Calculated properties

HSEsol gives MgPo (Fm-3m) a magnetization M of 0.00 μB/atom.

r²SCAN gives Na2Mn(SO4)F2 (C2/c) (element: Na) a binding energy averaged over all Na atoms in the crystal of 4.26 eV/atom, a V_avg for 100% Na extraction of 4.26 V, a ΔV/V_0 on Na insertion (V_0 = volume of the Na-free host) of 27.3 %, an E_hull of the fully Na-depleted phase (that phase excluded from the hull) of 86 meV per atom and a theoretical gravimetric energy density (Na-ion cathode) of 971 Wh/kg.

PBE gives the strontium manganese palladium antimonide Sr₂Mn₂PdSb₄ (P4mm) a magnetization M of 0.00 μB/atom.

r²SCAN+rVV10 gives Pb₄S₃Br₂ (Cmcm) a volume of 28.9 Å³ per atom.

PBE gives Cs2EuMg2Te4 (Ima2) a calculated energy gap of 0.52 eV.

r²SCAN+rVV10 gives the barium antimonide BaSb₂ (P2₁/m) a D_calc of 5.97 g/cc, an energy above the convex hull of competing phases of -8 meV per atom, a cohesive energy per atom of 3.51 eV/atom and a total DOS at the Fermi energy of 0.09 per eV per atom.

r²SCAN predicts that OsSbSe (P2₁/c) has a calculated direct gap E_g^dir of 1.38 eV.

PBE gives Na5Hg2 (C2/c) a D_calc of 3.97 g/cc, an energy above the convex hull of competing phases of 11 meV per atom, a cohesive energy per atom of 0.99 eV/atom and a total DOS at the Fermi energy of 0.41 per eV per atom.

r²SCAN+D4 predicts that monoclinic lutetium oxide fluoride has a formation energy from the elements of -4.19 eV/atom.

PBE0 gives the lead zinc fluoride Pb₂ZnF₆ (P-3m1) a calculated energy gap of 6.32 eV.

r²SCAN predicts that the gallium hafnium telluride Ga₂HfTe₄ (R-3m) has a formation energy from the elements of -0.67 eV/atom.

r²SCAN+rVV10 gives Mn2CrHf2N5 (P21/m) a D_calc of 9.01 g/cc, an energy above the convex hull of competing phases of 52 meV per atom and a cohesive energy per atom of 6.06 eV/atom.